Simulation summary

formula, symmetry, system, theory, energy of formation [eV/atom]
BaTaO3, "Pm-3m, No. 221", -, MACE-MPA-0 (machine-learned potential), -3.0
PdPtTe2, "P-3m1, No. 164", 1/1 superlattice, SevenNet-l3i5 (machine-learned potential), -0.3